Simulation summary

Compound  Symmetry  Case  Theory  Remark  Result
orthorhombic Ba2 La1 Pd4 Sn3  No. 21  Sr at the Ba position (Sr_Ba), 1 in 6  PBEsol  -  D(E) averaged from about 0.4 eV below to about 0.4 eV above EF 0.603 states/eV per atom
monoclinic Au1 Cs1 Se1 Te2  No. 15  -  LDA  -  computed Eg^dir 0.764 eV
monoclinic Fe3 Pt4 Ti2  No. 12  (0 0 1) surface, 7.7 Å film  r2SCAN  doubtful  magnetic moment 1.00 μB per atom
Cs2GeBrCl4I  I4mm  -  HSE06  -  hole effective mass (harmonic mean over directions) 1.301 m_e; mixing enthalpy with respect to I4mm Cs2GeCl5I and I4mm Cs2GeBr5I 1.470 meV/atom
YRh2PdGa4  R-3m  (11-20) surface, 10.5 Å film  r2SCAN  -  D(E) averaged from about 0.2 eV below to about 0.2 eV above EF 0.493 states/eV per atom
SrMoF6  C2  -  PBEsol  -  atomic volume 16.9 A^3/atom
orthorhombic Ag1 Sc1 Se1 Sr1 Te2  No. 63  -  PBEsol  -  bulk modulus B0 49 GPa
cubic Au1 Zn2 Zr1  No. 216  -  PET-OMat-S (machine-learned potential)  -  bulk modulus B0 113 GPa
LaIr2GeSi  I4mm  (100) surface, 16.5 Å film  r²SCAN+SOC  doubtful: it includes the strain energy of another functional's geometry  surface energy σ 1.60 J m⁻²
tetragonal Al1 Li2 Se4 Tl1  No. 82  neutral Al vacancy (V_Al), 40-atom cell  HSE06  doubtful  computed largest energy gap near the Fermi level 0.994 eV
palmierite-type K2PbMo2O8  -  -  vdW-DF  -  computed VBM–CBM gap 3.46 eV
trigonal Be3 Se1 Te5 Zn3  No. 156  I at the Te position (I_Te) (site 5 of 5), 1 in 15  HSE06  -  computed largest energy gap near the Fermi level 2.097 eV; computed energy of the lowest unoccupied state relative to the highest occupied state 0.000 eV
VW2Fe4Ga  Pmmm  -  PBEsol+DMFT  -  largest screened d-shell local moment in the paramagnetic phase 1.462 μ_B; largest equal-time local magnetic moment of any d shell 2.118 μ_B
tetragonal Al4 Co3 Rh1  No. 123  neutral H interstitial defect (H_i), 32-atom cell  SOGGA11  doubtful  D(E) averaged from about 0.4 eV below to about 0.4 eV above EF 0.470 states/eV per atom; net μ_spin per cell 0.025 μ_B
SnGe2  Pmm2  Bi substituting for Sn (site 2 of 4), 1 in 8  r²SCAN+SOC  doubtful: it includes the strain energy of another functional's geometry  substitution energy 0.91 eV
NiBi2F8  -  sheet  PBEsol  -  largest on-site spin moment 1.662 μ_B
trigonal Ir1 La1 O6 Sb1  No. 149  (11-20) surface, 7.9 Å film  HSEsol  -  largest on-site spin moment 0.613 μ_B
Ta8ScV15  R-3m  -  SCAN+rVV10  -  D(E) averaged from about 0.4 eV below to about 0.4 eV above EF 1.278 states/eV per atom
tetragonal La1 Si1 Zr1  No. 129  -  AM05  -  D(E) averaged from about 0.2 eV below to about 0.2 eV above EF 1.316 states/eV per atom
hexagonal Al6 Fe1 Zn2  No. 189  neutral Zn vacancy (V_Zn), 27-atom cell, from the pure elements  HSE06  doubtful: it includes the strain energy of another functional's geometry  defect formation energy 1.14 eV
hexagonal Cu1 Y1 Zn1  No. 189  (10-10) surface, 18.3 Å film  HSE06  -  computed VBM–CBM gap 0.00 eV
monoclinic Cu2 In1 S1 Se2  No. 9  -  r2SCAN  -  D(E) averaged from about 0.4 eV below to about 0.4 eV above EF 0.480 states/eV per atom
Mg5LaAg4  P4/mmm  -  OFR2  doubtful: it includes the strain energy of another functional's geometry  enthalpy of formation -0.17 eV per atom
tetragonal Ag4 Al5  No. 139  (1 0 0) surface, 17.1 Å film  PBEsol  -  surface energy σ 1.00 J m⁻²